According to RPBE on r²SCAN+rVV10 geometries, one Cr adatom on unsupported monolayer 1H-MoS<sub>2</sub> with both S sites of one vertical column occupied by O (remark: not checked against measurements; the path crosses beside the opening; assumes that the spin changes freely) has a penetration barrier through the sheet from the landing site of 2.48 eV.